DFT results

GGA-PBEsol gives In2Al (C2/m) (on the lattice of In2Sn) (remark: doubtful) an electronic density of states near the Fermi level (within about 0.2 eV) of 0.500 states/eV per atom.
GGA-PBEsol gives Ir3Cr (Pm-3m, #221) (biaxially strained by +1.5% in the (110) plane, cell otherwise fixed) (remark: without LO-TO splitting) a highest Γ-point phonon frequency of 182 cm⁻¹.